Crystal; Case; Functional; Shortest bond length from La to Cl [Å]; Longest bond length from La to Cl [Å]; Bond length from La to hydroxide [Å]; Shortest bond length from La to water [Å]; Longest bond length from La to water [Å]
aqueous [LaCl2(OH)(H2O)4]; distorted pentagonal bipyramidal, singlet; B3LYP-D4/C-PCM with no outer waters; 2.923; 2.936; 2.281; 2.646; 2.684